First-principles data

Q: What does r²SCAN give for tetragonal Sr$_4$Li$_3$AgTe$_4$F$_4$ (I$\bar{4}$2m) (-3% strain applied along the [110] axis)?
A: The CBM effective mass is 0.35 m0.

Task: estimate the PBEsol result for ZnHgV2O7 (C2/m) (C2 order with 67% unlike pairs) (remark: doubtful: two programs disagree under PBEsol).
Answer: CBM effective mass 2.03 m0

Q: What does r2SCAN+rVV10 give for tetragonal Ta$_4$Os$_2$NiPdSn$_4$ (I$\bar{4}$) (-1.5% isotropic strain within the (001) plane)?
A: The CBM effective mass is 0.62 m0.

Task: estimate the PBEsol result for monoclinic Sr$_2$Ag$_2$SeTeF$_2$ (Cm).
Answer: CBM effective mass 0.23 m0

Q: What does HSE06 give for rhombohedral KRhSe$_2$ (R$\bar{3}$m) (-2% strain applied along the [0001] axis)?
A: The CBM effective mass is 0.32 m0.

Q: What does HSE06 give for monoclinic C$_{12}$H$_{28}$NiP$_2$Se$_4$ (P2$_1$/c) (under 3 GPa)?
A: The CBM effective mass is 2.11 m0.

Task: estimate the PBEsol result for tetragonal calcium orthoplumbate (I4/mmm).
Answer: CBM effective mass 0.43 m0

Q: What does HSE06 give for monoclinic Si$_3$CS$_8$ (C2)?
A: The CBM effective mass is 0.94 m0.